With r²SCAN+rVV10, we obtain for polar orthorhombic (Pca21) HfO<sub>2</sub> with C on 6.25% of the cation sites (zero external stress, random alloy modelled by one Hf<sub>30</sub>C<sub>2</sub>O<sub>64</sub> SQS) an effective coordination number of carbon of 3.0, a mean bond distance of C to its bonded neighbours of 1.289 Å, an effective coordination number of hafnium of 6.6, a mean bond distance of Hf to its bonded neighbours of 2.126 Å, an effective coordination number of oxygen of 3.1 and a mean bond distance of O to its bonded neighbours of 2.043 Å.
With r²SCAN+rVV10, we obtain for C-substituted Pbca Hf<sub>0.5</sub>Zr<sub>0.5</sub>O<sub>2</sub> (antipolar orthorhombic), C/(all cations) = 3.12% (zero external stress, random alloy modelled by one Zr<sub>16</sub>Hf<sub>15</sub>CO<sub>64</sub> SQS) an effective coordination number of carbon of 3.0, a mean bond distance of C to its bonded neighbours of 1.289 Å, an effective coordination number of hafnium of 6.8, a mean bond distance of Hf to its bonded neighbours of 2.132 Å, an effective coordination number of zirconium of 6.7 and a mean bond distance of Zr to its bonded neighbours of 2.145 Å.